According to r2SCAN, the (110) Fe4 Hf5 Pd1 surface (space group P4/mmm) (8.7 Å thin film) has a workfunction of 4.3 eV.

According to PBEsol, the (110) surface of RuCo2Ni2Al5 (space group P4mm) (8.2 Å film) has a workfunction of 4.9 eV.